fluorinated (-111) facet of m-ZrO₂ carrying 18.0 F per square nanometre, etch step *ZrF5 + *O + HF(g) + H2O(g) → *ZrF5-F + *O-H + H2O(g) (HF splitting its H-F bond over ZrF5 and O, with H2O as the proton's relay), 1.33 nm² cell; r²SCAN+rVV10 (remark: other bonds change too; the saddle covers only a later part of the step; the saddle may be that of another motion; the surface is metastable, as it has a lower form); ΔE_ZPE for the forward barrier, taken from the beginning of the path: -0.05 eV; ΔZPE of the transition state relative to the separated reactants: 0.19 eV